With PBEsol, we obtain for SrAu<sub>3</sub>Sn (P4/nmm) a density of states N(E) averaged over approximately E<sub>F</sub> ± 0.2 eV of 0.435 states/eV per atom, a polycrystalline shear modulus in the Voigt-Reuss-Hill approximation of 19.69 GPa, an E<sub>Hill</sub> of 54.26 GPa, a second-order elastic constant C<sub>11</sub> of 80.33 GPa, a second-order elastic constant C<sub>12</sub> of 59.21 GPa and a second-order elastic constant C<sub>13</sub> of 80.71 GPa. With r²SCAN, we obtain for MnC18N5H16O4 (P-1) (uniaxially strained by +4.5% along [001], zero transverse strain) a maximum local spin moment of 3.643 μB. Calculations on MnPt<sub>6</sub>In (P4/mmm) with PBEsol (remark: doubtful) yield a magneto-crystalline anisotropy energy per atom (positive values indicate an easy axis) of -0.029 meV/atom and a K<sub>u</sub> of -0.310 MJ/m³. Calculations on BaScAgSe3 (P21/m) (-1.6% biaxial strain in the (001) plane) with HSE06 yield a calculated electronic band gap of 1.45 eV. Calculations on Au2Al2SeTe3 (C2) with r²SCAN yield a calculated min. direct gap of 0.723 eV. With HSE06, we obtain for silver selenogallate (P4<sub>2</sub>/m) an enthalpy of formation of -0.53 eV per atom. Measurements on AgGaSe2 (I-42d) find a formation enthalpy of -239.4 kJ/mol (298 K, EMF). With r²SCAN, we obtain for HfZr<sub>7</sub>C<sub>4</sub>As (R3m) a volume per atom of 17.7 Å3/atom. With r2SCAN+rVV10, we obtain for Nb2MoTe6 (C2/m) a volume per atom of 27.0 Å3/atom. Calculations on NiGeO<sub>3</sub> (R-3) (R-3 chemical order, 62% hetero-pairs) with r2SCAN+rVV10 (remark: not the ground state) yield a hole effective mass m<sub>h</sub>* harmonically averaged over directions of 1.772 mₑ and a maximum local spin moment of 1.669 μB. Calculations on BaSrPb4O6 (Amm2) (on the lattice of BaSrSn4O6) with DSH yield a calculated min. direct gap of 2.319 eV. Calculations on Ni<sub>5</sub>Al<sub>7</sub> (Amm2) with MACE-MPA-0 (machine-learned potential) (remark: without LO-TO splitting) yield a highest Γ-point phonon frequency of 352 1/cm. Calculations on Ca<sub>2</sub>MgCo<sub>2</sub> (Immm) with PBEsol (remark: without LO-TO splitting) yield a highest Γ-point phonon frequency of 297 1/cm. With r2SCAN+D3(BJ), we obtain for Cu<sub>2</sub>As<sub>2</sub>SeS (Pc) (in the unit cell of Au<sub>2</sub>As<sub>2</sub>SeS) a mean nearest-neighbor separation of 2.329 Å and an average of the 4 shortest interatomic distances from the Cu site of 2.398 Å. With PET-MAD-S 1.6 (machine-learned potential), we obtain for Ag4PbGeSe2Te4 (Cm) an enthalpy of formation of -0.14 eV per atom. Calculations on PdSnSe<sub>4</sub> (C2/m) (C2/m starting geometry) with SCAN+rVV10 yield a calculated electronic band gap of 0.17 eV. With PBEsol, we obtain for LiHg2TlO4 (I-42m) an enthalpy of formation of -0.71 eV per atom. Calculations on Cu<sub>7</sub>Sn<sub>3</sub> (C2/m) (-1.5% strain applied along the [001] axis) with r²SCAN yield a density of states N(E) averaged over approximately E<sub>F</sub> ± 0.2 eV of 0.301 states/eV per atom. With vdW-DF2, we obtain for ScRhGe (P-62m) (-1.6% strain applied along the [11-20] axis) a calculated electronic band gap of 0.00 eV. Calculations on Nb5Se4 (I4/m) (+3% biaxial strain in the (110) plane) with HSE06 yield a density of states N(E) averaged over approximately E<sub>F</sub> ± 0.2 eV of 0.388 states/eV per atom. With PET-OMat-S (machine-learned potential), we obtain for HgCd<sub>2</sub>SSe<sub>2</sub> (Imm2) a lowest optical-branch frequency at the BZ center (negative for an imaginary mode) of 27.76 1/cm. With rev-vdW-DF2, we obtain for montroydite (HgO) (Pnma) (-0.8% biaxial strain in the (010) plane) an electron effective mass m* of 0.96 mₑ. Calculations on NbCr<sub>2</sub>B<sub>4</sub> (Immm) with MACE-MPA-0 (machine-learned potential) yield an enthalpy of formation of -0.55 eV per atom. With PET-MAD-S 1.6+D3(BJ) (machine-learned potential), we obtain for carbon bisulfide (Cmce) (pressurized to 0.5 GPa) (remark: doubtful: it relaxed to a cell whose proportions differ from the given one's by over 8%) a volume per atom of 23.4 Å3/atom. With PBEsol, we obtain for 3R-LaCuO<sub>2</sub> (+3% (11-20) biaxial strain, out-of-plane dimension fixed) a calculated electronic band gap of 2.44 eV. Calculations on Bi<sub>2</sub>InS<sub>4</sub>I (C2/m) ((001)-plane biaxial strain: +1.5%) with PET-MAD-S 1.6 (machine-learned potential) yield a volume per atom of 27.7 Å3/atom. Calculations on CaInZnSi<sub>2</sub> (I-4m2) with SCAN yield a density of states N(E) averaged over approximately E<sub>F</sub> ± 0.2 eV of 0.278 states/eV per atom. With LAK, we obtain for NaMnSi<sub>2</sub>O<sub>6</sub> clinopyroxene (ISPIN = 1) (remark: doubtful: it includes the strain energy of another functional's geometry) a total energy relative to the ferromagnetically initialized calculation of 2836 meV per Mn atom. Calculations on Sr2AlBiO6 (I4/m) with SevenNet-0 (machine-learned potential) yield a volume per atom of 13.1 Å3/atom. Calculations on Ir3Co4Ru (Cm) with r²SCAN yield a density of states N(E) averaged over approximately E<sub>F</sub> ± 0.2 eV of 1.173 states/eV per atom, a near-E<sub>F</sub> spin polarization of -22.51 % and a maximum local spin moment of 2.120 μB. With r²SCAN, we obtain for Ru<sub>2</sub>GeSi (P2<sub>1</sub>) ((010)-plane biaxial strain: +1.2%) a strain energy E<sub>s</sub> of 3.131 meV/atom and an avg. in-plane stress (+ = tension) of 3.150 GPa. With SevenNet-0+D3(BJ) (machine-learned potential), we obtain for Sr<sub>2</sub>LuO<sub>3</sub>F (P4/nmm) an enthalpy of formation of -3.38 eV per atom. With TASK, we obtain for C<sub>10</sub>H<sub>6</sub>Br<sub>2</sub>CuI<sub>4</sub>N<sub>2</sub> (P-1) a net spin moment of 0.04 μB per atom.